DFT results

intermetallic Fe3Ni4Zn (space group P4/mmm) by r2SCAN with spin-orbit coupling in second variation -> magnetocrystalline anisotropy constant K (r2SCAN) -0.44 MJ/m³, E_MAE/magnetic atom (r2SCAN) -0.036 meV, r2SCAN m_orb at the site with the largest local moment 0.048 μ_B